formula & case & theory & remark & result \\
\hline
V_O–H complex near the a-HfO$_2$/a-InGaZn$_4$O$_7$ interface & in the amorphous HfO$_2$, 5.4 Å away from interface 1 & HSE06 hybrid DFT & one site in one model; the passivant doesn't stay bonded at the defect; the defect moves or rebonds away from this site & net spin moment (charge state +3) 0.00 μB; length of the H atom's shortest bond, to O (charge state +3) 0.969 Å; intrinsic atomic orbital (IAO) charge of the H atom (charge state +3) 0.40 e \\
O vacancy with added SH near the interface of amorphous HfO$_2$ on amorphous In$_2$O$_3$ & in the amorphous In$_2$O$_3$, 0.6 Å away from interface 1 & HSE06 hybrid DFT & one site in one model; the passivant doesn't stay bonded at the defect & net spin moment (charge state +2) 1 μB; largest Hirshfeld spin of one atom, on S (charge state +2) 0.64 μB \\
substitutional Mo on the W site with an adjacent H adatom in freestanding single-layer 2H-WS$_2$ & - & HSE06 hybrid DFT & such sites, shapes and spins missed their lab check & net spin moment (charge +1) 0.0 μB; distance from the Mo atom to its nearest neighbour, S (charge +1) 2.36 Å; Bader charge of the Mo atom (charge +1) 1.25 e; distance from the H atom to its nearest neighbour, S (charge +1) 1.35 Å; height of the H atom above the sheet's outer atomic plane (charge +1) 1.25 Å; Bader charge of the H atom (charge +1) 0.11 e \\
H interstitial defect in the vicinity of the monoclinic HfO$_2$(001)/a-SiO$_2$ interface & d = 1.6 Å from interface 1 into a-SiO$_2$, bonding: 1 O (q = +1), 1 Si (q = -1) & HSE06 hybrid DFT & one site in one model & net spin moment (charge state -1) 0.00 μB; length of the H atom's shortest bond, to Si (charge state -1) 1.44 Å; intrinsic atomic orbital (IAO) charge of the H atom (charge state -1) -0.13 e \\
interstitial C near the interface of SiO$_2$ with the polar 4H-SiC faces, (0001) and (000-1) & 6.1 Å into the 4H-SiC from interface 2, the C face, (000-1), of 4H-SiC against SiO2, bonded to 1 C + 2 Si at charge +2, bonded to 4 Si at charge -2 & HSE06 hybrid DFT & one site in one model & net spin moment (charge state +1) 1 μB; length of the C atom's shortest bond, to C (charge state +1) 1.304 Å; intrinsic atomic orbital (IAO) charge of the C atom (charge state +1) -0.53 e; largest Hirshfeld spin of one atom, on C (charge state +1) 0.41 μB \\
an O vacancy near the interface of Al2O3 on GaN(0001) & 4.8 Å into the amorphous Al2O3 from interface 1, the Ga face, (0001), of GaN against Al2O3, at a site bonded to 3 Al & HSE06 hybrid DFT & one site in one model & net spin moment (charge state +1) 1 μB; shortest distance across the vacancy, Al-Al (charge state +1) 2.89 Å; largest Hirshfeld spin of one atom, on Al (charge state +1) 0.28 μB \\
O vacancy with 2 added H atoms near the amorphous Al$_2$O$_3$/amorphous SiO$_2$ interface & in the amorphous Al$_2$O$_3$, 2.1 Å away from interface 1 & HSE06 hybrid DFT & one site in one model & net spin moment (charge state +2) 0.00 μB \\
lone B atom on a single substrate-free layer of pristine 2D h-BN & at its landing site & RPBE-D3(0) on r2SCAN+rVV10 geometries & - & net spin moment 1 μB \\
Mo-site Os in free-standing 2H-MoSe$_2$ single layer & - & HSE06 hybrid DFT & such sites, shapes and spins missed their lab check & net spin moment (charge +2) 0.0 μB; distance from the Os atom to its nearest neighbour, Se (charge +2) 2.49 Å; Bader charge of the Os atom (charge +2) 0.22 e; net spin moment (charge +1) 1 μB; distance from the Os atom to its nearest neighbour, Se (charge +1) 2.45 Å; Bader charge of the Os atom (charge +1) 0.27 e \\
an O vacancy with added 2 H near the interface of amorphous Al2O3 on bixbyite In2O3(001) & 0.0 Å into the bixbyite In2O3 from interface 1 & HSE06 hybrid DFT & one site in one model & net spin moment (charge state +2) 0.00 μB \\
K interstitial in hydrogenated amorphous silicon (a-Si:H, 10 at.% H) & charge state +1, averaged over the lowest-energy site in each cell & r2SCAN meta-GGA & a learned potential made the glass & net spin moment 0 μB \\
As dangling bond (back-bonded to two Ga) near the Al$_2$O$_3$/As-terminated GaAs(001) interface & interface 1 (Al$_2$O$_3$ on the upper As-terminated GaAs(001) face), 0.7 Å into the GaAs & HSE06 hybrid DFT & one site in one model & net spin moment (charge state 0) 1 μB; length of the As atom's shortest bond, to Ga (charge state 0) 2.442 Å; intrinsic atomic orbital (IAO) charge of the As atom (charge state 0) -0.22 e; largest Hirshfeld spin of one atom, on As (charge state 0) 0.43 μB \\